compound; space group; case; theory; remark; result
MoO2(acac)2 adsorbed on Mo(321) precovered with 5.4 CO per nm²; -; 1.67 nm² cell, acac: acetylacetonate; optB88-vdW//rev-vdW-DF2; "the same calculation in rev-vdW-DF2 missed its lab check on clean surfaces; an adsorbed state may be short-lived"; ΔΔE_ads vs. clean surface (positive = weaker binding) 1.93 eV
reaction Al(C2H5)3* → Al(C2H5)2* + C2H5* on Al-terminated γ-TiAl(110) precovered with 2.9 CH3CH(CH3)O per nm²; -; 1.37 nm² cell; harmonic transition-state theory on rev-vdW-DF2; "this method missed its lab check on clean surfaces' barriers; the saddle has no imaginary mode on a rigid slab; any barrier to entering the layer is left out; may be too fast, as any rise to the separated fragments isn't counted"; log10 of the probability of reaction per impinging gas molecule at 300 °C, provided the layer does not block it -0.5
bare GaN(10-10); -; "O atom (in O4Ru; bonded to Ru) of reacted RuO4 (split into O3Ru (on Ga and N) and O (on Ga)), coverage 1.01 per nm²"; r²SCAN ΔSCF on r²SCAN+rVV10 geometries; "not checked against measurements; other products may be lower"; O 1s CLS in the initial-state approximation, relative to O bonded to Ru in isolated RuO4 molecules -1.02 eV
the reaction Zr(N(CH3)2)3(Cp)* + H* → Zr(N(CH3)2)3* + CpH* on Si-terminated ZrSi2(021) (axes c < a < b); -; -; rev-vdW-DF2; "this method missed its lab check; a much lower path may exist; only an estimate, as no saddle converged"; reaction barrier referenced to the separately adsorbed reactants 1.91 eV
restructured bare (001) surface of monoclinic ZrO2 following uptake of 8.4 HBr per nm²; -; 1.07 nm² cell; r²SCAN+rVV10; "a rebuilt layer, which a real surface needn't reach; from a provisional projection"; "Br-Zr ICOHP (avg.), added Br attached to 1 Zr -3.71 eV; mean BO(Br–Zr) by ICOBI, added Br bonded to 1 Zr 0.76"
m-hafnium oxide; -; defect pair of Zr substituting for Hf and Sn substituting for Hf, charge -1, spin 1/2, about C1 symmetry, nucleus: O with 3 Hf at 2.12 to 2.19 Å and 1 Sn at 2.31 Å, 2.31 Å from the atom with the most spin; DD-PBE0 on HSE06 geometries; this charge is never the stable one; "¹⁷O Fermi contact term -103 MHz; electron–nuclear dipolar coupling constant T for ¹⁷O (A∥ = A_iso + 2T) -12.0 MHz; nuclear quadrupole coupling constant of ¹⁷O -0.84 MHz; atomic spin population (Voronoi partitioning) 0.093 electrons"
gas-phase dissociative ionization e⁻ + BH(NMe2)2 → BH(NMe2) + NMe2⁺ (rearranged) + 2 e⁻; -; -; CCSD(T)//ωB97X-D3(BJ); not checked against measurements; thermodynamic threshold (T = 0 K) 10.55 eV
oxidative addition Rh(CH2CHCH2)(CO)2(g) + PH3(g) → RhH(CH2CHCH2)(PH2)(CO)2(g); -; -; ωB97X-D3(BJ); a species has a lower, rearranged form; "r_P–H (broken bond, product geometry) 2.55 angstrom; residual P···H Mayer bond order in the product after cleavage of that bond 0.08; new Rh–P bond length in the product 2.38 angstrom; Mayer bond order of the product's new rhodium–phosphorus bond 0.89; new Rh–H bond length in the product 1.57 angstrom; Mayer bond order of the product's new rhodium–hydrogen bond 0.80"
Mg3CdTe4; P-43m; interstitial W, an ordered alloy; hybrid DFT (HSE06); "a lower state may be missing; a further charge may be stable; this method missed its lab check"; "highest stable charge q 3 e; lowest stable defect charge state 0.00 e"
AlN(0001) with 3/4 ML of F (1 ML = one per top-layer Al atom); -; "surface Al atom (bonded to 3 N; 2.0 Å below the adsorbate-free surface's top heavy atom) beside reacted ZnEt2 (split into C2H5Zn (on F) and C2H5 (on Al)), coverage 1.00 per nm²"; HSE06 ΔSCF on r²SCAN+rVV10 geometries; "its lab check passed, but had no case like this; the slab has an unscreened polarization field; the slab's own field lowers the top's lines by roughly 0.55 eV against the substrate's; its calibration, in a metal, may not carry over; other products may be lower; less sure, as electrons probably drifted into a level that the hole pulls down"; Al 2p3/2 core ionization energy (relative to the vacuum level of the surface with no adsorbate, calibrated using one experimental peak) 80.91 eV
Al(acac)Cl adsorbed on Al-terminated NiAl(100); -; acac: acetylacetonate; RPBE//rev-vdW-DF2; the same calculation in rev-vdW-DF2 missed its lab check; formation energy E_f with respect to solid aluminum and gaseous CH4, H2O, HCl and H2 2.12 eV
bare Al(111); -; reaction B2H6 → H* + B2H5* (dissociative adsorption), 1.10 nm² cell; rev-vdW-DF2//r²SCAN+rVV10; not checked against measurements; "precursor-state adsorption energy before reaction (negative = bound) -0.22 eV; reaction energy with the separated reactants as the zero of energy, to the product 0.54 eV"
fluorinated (-111) facet of m-ZrO2 carrying 18.0 F per square nanometre; -; "reaction Zr* + 4 F* + 3 CH3COOH(g) → Zr vacancy + ZrF(CH3COO)3(g) + 3 HF(g) at a top Zr atom (originally bonded to 6 F; already out on the surface, 6.4 Å from its lattice site), in a rebuilt form of the surface, 1.33 nm² cell"; ωB97M-V//r²SCAN+rVV10; "r2SCAN+rVV10 missed its lab check on which materials etch; the surface has many rebuilt forms, and lower ones may exist; the surface is metastable, as it has a lower form"; overall reaction energy per atom removed 2.71 eV
MoOCl on the Si-terminated (110) surface of Mo3Si precovered with 11.8 O/nm²; -; 1.35 nm² cell; r²SCAN+rVV10//rev-vdW-DF2; "the same calculation in rev-vdW-DF2 missed its lab check on clean surfaces; the surface itself rearranges; the layer rearranges into a higher form than its reference, and a lower one may exist; the layer has a lower arrangement that the search missed"; "chemisorption or physisorption energy (negative if bound) -4.98 eV; ΔΔE_ads vs. clean surface (positive = weaker binding) 0.12 eV"
amorphous In-Ga-Zn-O (In:Ga:Zn = 2:1:3); -; "O atom (neighbours Zn at 2.00 Å (which has 4 O), In at 2.12 Å (5 O), In at 2.20 Å (4 O), Zn at 2.27 Å (5 O); 2.88 Å from the defect) at an O vacancy (charge 0; the missing O was bonded to 3 In and 1 Zn; nearest metals Zn at 1.9 Å, In at 1.9 Å, In at 2.1 Å, In at 2.3 Å and Ga at 3.3 Å)"; DFT (r2SCAN); "not checked against measurements; a learned potential made the glass; with the core hole its sign may differ"; "initial-state O 1s core-level shift (CLS) from the mean O binding energy in the defect-free film -0.22 eV; initial-state contribution to the O 1s binding energy shift, referenced to the same atom with no defect present 0.22 eV"
amorphous ternary oxide containing indium and gallium in a mole ratio of 1 to 2; -; "In atom (bonded to 6 O; 2.70 Å from the defect) at an O vacancy holding one H (charge -1; as H on metal; the missing O was bonded to 1 In and 2 Ga; nearest metals Ga at 1.5 Å, In at 1.6 Å, Ga at 2.3 Å, Ga at 3.3 Å and In at 3.4 Å)"; HSE06 on r²SCAN geometries; "such values missed their lab check, which had only other elements; a learned potential made the glass; metals trap two of the electrons, and in HSE06 such forms are almost never as stable as charge +1"; ¹¹⁵In quadrupole coupling C_Q (eQV_zz/h) -212 MHz
bare Ir(111) surface; -; gain peak (mostly the antisymmetric C-H stretch of CH3 bonded to Pt) in the infrared difference spectrum (after less before, reacting groups only, field normal to the surface, 20 cm-1 line width) of the step Pt(MeCp)Me3 → C9H15Pt* + H* (Pt(MeCp)Me3 dissociates at a C-H bond of the ring's methyl), 1.0 nm² cell; r²SCAN+rVV10; "such values missed their lab check in r2SCAN+rVV10; the product may have lower forms"; ν̃_harm 3131 cm-1
gas-phase protolysis MoO2(acac)2 + HCl → MoO2(acac)Cl + Hacac; -; Hacac: acetylacetone (enol), acac: acetylacetonate; transition-state theory with Eckart tunneling on ωB97M-V//ωB97X-D3(BJ); this method missed its lab check on rates; "base-10 logarithm of the limiting high-pressure rate constant k∞ in cm³ molecule⁻¹ s⁻¹ at 100 °C -18.8; base-10 logarithm of the limiting high-pressure rate constant k∞ in cm³ molecule⁻¹ s⁻¹ at 200 °C -17.6; base-10 logarithm of the limiting high-pressure rate constant k∞ in cm³ molecule⁻¹ s⁻¹ at 300 °C -16.8; base-10 logarithm of the limiting high-pressure rate constant k∞ in cm³ molecule⁻¹ s⁻¹ at 400 °C -16.2"
NH4⁺-assisted Ti–O cleavage by aqueous HF2⁻ in the Ti(OH)3-OTi(OH)3 model of TiO2; -; 3 further explicit waters, etchant at 1 mol/L, its parts already together, a path on which the metal first binds the new group; ωB97M-V/SMD//B3LYP-D4; "this method missed its lab check; includes the metal's uptake of water; the metal may hold too few waters; forms with a further bridge, which can be much lower, were left out"; "ΔG(separated reactants → Int3, 25 °C) with the bond unbroken and a new metal-bound group other than H₂O -48.8 kJ mol⁻¹; free energy of the Ti–O bond-breaking transition state TS4 relative to the isolated reactants at 25 °C -22.3 kJ mol⁻¹; Gibbs free energy change from the separated reactants to the product complex at 25 °C -31.6 kJ mol⁻¹"
calcium- and germanium-codoped wurtzite GaN, with 12.5% and 12.5% of cation sites occupied, respectively; -; stress-free, one quasi-random Ga36Ca6Ge6N48 cell, single domain; hybrid DFT (HSE06); not checked against measurements; "piezoelectric coefficient e33 0.83 C/m2; piezoelectric coefficient e31 -0.38 C/m2; piezoelectric coefficient e15 -0.30 C/m2; e31,f -0.64 C/m2"
bismuth oxyselenide; I4/mmm; cleavage along the (001) plane, anti-ThCr2Si2-type structure, cut between atomic planes 1.81 Å apart, with Se outermost on one side and Bi on the other; DFT (r2SCAN); on a k-mesh that may miss the band edges; "calculated band gap at a rigid opening of 1.05 Å 0.00 eV; calculated band gap at a rigid opening of 1.4 Å 0.00 eV; calculated band gap at a rigid opening of 1.9 Å 0.00 eV; calculated band gap at a rigid opening of 2.6 Å 0.00 eV; calculated band gap at a rigid opening of 3.6 Å 0.00 eV"
gas-phase silylation MoO2(acac)2 + SiHCl3 → MoO2(SiCl3)(acac) + Hacac; -; Hacac: acetylacetone (enol), acac: acetylacetonate; ωB97X-D3(BJ); -; "Mo–O interatomic distance for the bond that reacts in the first reactant 2.00 angstrom; Mayer's bond order for the reacting molybdenum-oxygen bond in the first-listed reactant 0.95; Hirshfeld atomic charge on molybdenum in reactant 1 0.93 e; second reactant's reacting H–Si bond length 1.47 angstrom; Mayer bond order in reactant 2 of the H–Si bond involved in the reaction 0.94"
Si3N4 on Si(001); -; "Si atom (bonded to 1 H at 1.50 Å and 3 N at 1.67 to 1.74 Å; bonded to the added H; 1.8 Å into the amorphous Si3N4 from the interface) at an N vacancy with added H (charge 0; 0.3 Å into the amorphous Si3N4 from the interface) in a stack"; hybrid DFT (HSE06); "one small model of the interface; atoms move off their sites"; ground-state intrinsic atomic orbital (IAO) charge on the silicon atom 1.30 e
amorphous InGaZnO4 surface carrying 6.9 × 10¹⁴ OH/cm²; -; "band of the bend of OH bonded to two Zn (mixed with the bend of OH bonded to Ga; the higher in wavenumber of 2 such; one mode per cell) at the reacting site before the step O-SiH2(NEt2)* + H2O → O-SiH2(OH)* + HNEt2 (earlier: SiH2(NEt2)2 binds at O-H and loses NEt2 as HNEt2), 1.2 nm² cell"; r²SCAN+rVV10; one small patch, and a learned potential made the glass; relative weight of the specified vibration in the band 71 %